[LDA on r2SCAN+rVV10 geometries] freestanding HfO2 membrane with (001) faces and 6 cation layers, derived from the tetragonal P42/nmc polymorph, indexed in a 3.6 × 3.6 × 5.2 Å basis, double-sided H2O adsorption, 3 per side per 25 Å² cell (remark: not checked against measurements; the film left that phase as it relaxed, and what it became depends on the search): excess energy per surface area (mean of both faces, relative to the crystal and free H2O at 0 K) = -1.332 J/m², energy relative to the bulk monoclinic (P21/c) phase and free H2O at 0 K = -237.7 meV per cation
[PBEsol on r2SCAN+rVV10 geometries] polar o-phase (Pca21) ZrO2 (011) film with 8 layers of metal ions and vacuum on both sides, biaxially strained by -1.5%, bare surfaces, polar axis [001], surface polarity assigned as cut (remark: not checked against measurements; the film left that phase as it relaxed, and what it became depends on the search): excess energy per surface area (mean of both faces, relative to the equally strained crystal) = 1.147 J/m², energy relative to the bulk monoclinic (P21/c) phase without strain = 391.5 meV per cation, vacuum level at the polarization's positive face minus that at its negative face = 0.00 eV
[PBEsol on r2SCAN+rVV10 geometries] a free-standing (111) film of 5 cation layers cut from polar orthorhombic (Pca21) Hf0.5Zr0.5O2, polar axis c, Hf and Zr in alternate planes, with 4 HF taken up on each face per 45 Å² cell (remark: not checked against measurements; includes the effect of the field from its faces' net charge): excess energy per surface area (mean of both faces, relative to the crystal and free HF at 0 K) = -0.799 J/m², energy relative to the bulk monoclinic (P21/c) phase and free HF at 0 K = -171.1 meV per cation, energy change from the bare film (per HF taken up, negative if favorable) = -1.522 eV